Ba8AgP5 (I-4) | r²SCAN+rVV10 | formation energy -1.16 eV/atom